Computed values

Within r²SCAN, Nd2Co2Ga [Immm] is found to have a shear modulus of 25 GPa and an elastic modulus (E) of 67 GPa.

The (201) surface of Hf3Si [P42/n] was studied in r²SCAN+rVV10, where its surface energy equals 2.45 J/m².